Simulation summary

Within hybrid DFT (HSE06), the (100) surface of CaRhGeSi2 [I4mm] (6.2 Å film) is found to have a work function φ of 4.0 eV. A sheet of P2S3 [Pmn21] (4 layers) was studied in HSE06+D3, where its ionization potential equals 6.7 eV. Rh at the vanadium position in paramontroseite vanadium dioxide (1/8 substitution) was studied in DFT (r2SCAN), where its energy of substitution equals 4.7 eV. Within BEEF-vdW, CaHf<sub>2</sub>Ni<sub>9</sub> [R-3m, rhombohedral] is found to have a D(E) averaged from about 0.4 eV below to about 0.4 eV above E<sub>F</sub> of 1.086 states/eV per atom and a maximum local spin moment of 0.000 μ_B. Ag<sub>2</sub>Al<sub>2</sub>Ca [P4/nmm, tetragonal] was studied in HISS, where its D(E) averaged from about 0.4 eV below to about 0.4 eV above E<sub>F</sub> equals 0.406 states/eV per atom. Within DFT-PBEsol, a neutral Cd monovacancy in Al<sub>6</sub>Cd<sub>4</sub>O<sub>12</sub>S [I-43m, cubic] (46-atom supercell, referenced to the pure elements) is found to have a defect formation enthalpy ΔH<sub>f</sub> of 6.1 eV. Within hybrid DFT (HSE06), a neutral interstitial Cu atom in As<sub>4</sub>In<sub>6</sub>NP [Pm, monoclinic] (24-site supercell) is found to have a calculated electronic gap between occupied and empty levels of 0.000 eV. Within r2SCAN+D3(BJ)-ATM, the (11-20) surface of AuBiSr [P-6m2, hexagonal] (thickness t = 14.3 Å) is found to have a work function φ of 3.4 eV. C<sub>2</sub>GaInSc<sub>4</sub>Y<sub>2</sub> [I4/mmm, tetragonal] was studied in hybrid DFT (HSE06), where its heat of formation equals -0.8 eV per atom. Within r2SCAN+D3(BJ), the (100) surface of K<sub>2</sub>PdS<sub>2</sub> [Immm, orthorhombic] (thickness t = 9.0 Å) is found to have a work function φ of 2.7 eV. The (010) surface of AgRh<sub>2</sub>Zn<sub>3</sub> [Cmmm, orthorhombic] (thickness t = 6.3 Å) was studied in rev-vdW-DF2, where its work function φ equals 5.0 eV. Within DFT (r2SCAN), a film with its surfaces parallel to the (110) planes of Ba<sub>2</sub>NaO<sub>6</sub>Ru (around 12 angstroms thick, outermost oxygen swapped out for carbon) is found to have a maximum local spin moment of 1.163 μ_B. Cu<sub>5</sub>IrNi [Cm, monoclinic] was studied in r2SCAN+rVV10, where its D(E) averaged from about 0.4 eV below to about 0.4 eV above E<sub>F</sub> equals 0.659 states/eV per atom. Ga at the Co position (10-fold site) in Co<sub>2</sub>Ge<sub>2</sub>Ni [Pmma, orthorhombic] (1/12 substitution) was studied in DFT (r2SCAN), where its D(E) averaged from about 0.4 eV below to about 0.4 eV above E<sub>F</sub> equals 0.605 states/eV per atom. Within hybrid DFT (HSE06), a neutral Te monovacancy (site 2 of 2) in MoS<sub>2</sub>SeTeW [P3m1, trigonal] (36-atom supercell, referenced to the pure elements) (remark: doubtful: it includes the strain energy of another functional's geometry) is found to have a defect formation enthalpy ΔH<sub>f</sub> of 1.5 eV. Within r2SCAN+rVV10, PtS<sub>3</sub>TeTi [P3m1, trigonal] is found to have a D(E) averaged from about 0.4 eV below to about 0.4 eV above E<sub>F</sub> of 0.455 states/eV per atom. Within hybrid DFT (HSE06), InPt<sub>2</sub>SbTi<sub>2</sub> [I-42d, tetragonal] is found to have a heat of formation of -0.9 eV per atom. Within DFT-PBEsol, a film with its surfaces parallel to the (100) planes of Ge<sub>2</sub>MnRhSr (ca. 8 Å thick) is found to have a work function φ of 3.7 eV. Within MACE-MPA-0 (machine-learned potential), MgO<sub>4</sub>VZn [Imma, orthorhombic] is found to have a cell volume per atom of 11 Å^3/atom. Within MS-B86bl, Hf<sub>2</sub>Se<sub>6</sub>Ta [R-3, rhombohedral] is found to have a calculated VBM–CBM gap of 0.0 eV. Ga<sub>2</sub>O<sub>7</sub>Ti<sub>2</sub> [P2<sub>1</sub>/c, monoclinic] was studied in hybrid DFT (HSE06), where its calculated largest spacing between adjacent energy levels near the Fermi level equals 5.210 eV and its calculated electronic gap between occupied and empty levels equals 5.210 eV. Zn2TeS [P-4m2] was studied in PBEsol+U (remark: doubtful: it includes the strain energy of another functional's geometry), where its enthalpy of mixing ΔH<sub>mix</sub> from the F-43m end members ZnS and ZnTe equals 62.40 meV per atom. Within PBE0-1/3, clausthalite (lead selenide) is found to have a calculated largest spacing between adjacent energy levels near the Fermi level of 1.714 eV and a calculated electronic gap between occupied and empty levels of 1.714 eV. In the lab, it shows a band gap of 0.27 eV (approximate). Fr2ThI6 [P-3m1] was studied in PET-MAD-S 1.6 (machine-learned potential), where its elastic stiffness constant C<sub>44</sub> equals 2.72 GPa, its Poisson's ratio (Voigt–Reuss–Hill average) equals 0.263, its v<sub>L</sub> (polycrystal) equals 1.453 km/s, its transverse wave speed c<sub>T</sub> in a polycrystalline solid equals 0.824 km/s and its Debye characteristic temperature from elastic data equals 73.25 K. Within r2SCAN+rVV10, Au at the Cu position in CuF<sub>6</sub>Pb [P-1, triclinic] (1/4 substitution) (remark: doubtful: the run may have ended in a false, metastable or unconverged electronic or spin state) is found to have a total magnetization of the cell of 2 μ_B. Within EV93, the (11-20) surface of hafnium lead carbide MAX phase (thickness t = 8.3 Å) is found to have a D(E) averaged from about 0.2 eV below to about 0.2 eV above E<sub>F</sub> of 0.468 states/eV per atom. A neutral Zn-on-Al antisite (site 2 of 2) in ZnAl2SnO6 [R3] (40-atom cell) was studied in DFT (r2SCAN), where its calculated largest spacing between adjacent energy levels near the Fermi level equals 3.334 eV and its calculated electronic gap between occupied and empty levels equals 0.000 eV. Within DFT-PBEsol, the (100) surface of Ca<sub>2</sub>GaPd<sub>2</sub> [C2/c, monoclinic] (thickness t = 4.8 Å) is found to have a work function φ of 3.0 eV. Si at the C position (site 4 of 4) in C<sub>8</sub>NbTa<sub>7</sub> [P2/m, monoclinic] (1/16 substitution) was studied in r2SCAN+SOC, where its D(E) averaged from about 0.4 eV below to about 0.4 eV above E<sub>F</sub> equals 0.305 states/eV per atom. The (001) surface of CaCoF<sub>4</sub> [I4<sub>1</sub>/a, tetragonal] (thickness t = 10.9 Å) was studied in r2SCAN+rVV10, where its conduction band minimum below the vacuum level equals 3.6 eV. Within DFT-PBEsol, Cd<sub>2</sub>Mg<sub>2</sub>S<sub>3</sub>Se [P4/mmm, tetragonal] is found to have a cell length a of 5.372 angstrom, a lattice parameter c of 5.383 angstrom, a volumetric mass density of 4.796 g/cm³, an average nearest-neighbor distance of 2.686 angstrom and an average nearest-neighbor distance around Cd (CN = 6) of 2.688 angstrom. Within DFT-PBEsol, a neutral B monovacancy (site 2 of 4) in B<sub>6</sub>N<sub>5</sub>P [Pmm2, orthorhombic] (48-site supercell) is found to have a D(E) averaged from about 0.4 eV below to about 0.4 eV above E<sub>F</sub> of 0.152 states/eV per atom.